DFT results

crystal & space group & case & method & result \\
\hline
SbP & R3m & (0001) surface & r2SCAN+D4 & surface energy σ 0.35 J/m^2 \\
Pd3Ag & Cmmm & - & r²SCAN & shear modulus 52 GPa; E-modulus 140 GPa \\
NiTi$_{4}$C$_{2}$(023) surface & #63 & non-spin-polarized & r²SCAN & work function 3.87 eV \\
quadruple perovskite Sn$_{4}$Cu$_{3}$SrO$_{12}$ & - & temperature: 300, mass of: Cu, mass: 200.0 & Boltzmann equation in r2SCAN+U, with Cu's mass set to 200 & average phonon linewidth-to-frequency ratio at room temperature from the r2SCAN+U Boltzmann transport equation with the mass of one element modified 1.26 %; ratio of four-phonon to total scattering for heat-transporting modes at room temperature in an r2SCAN+U BTE calculation with the mass of one atomic species altered 4.1 % \\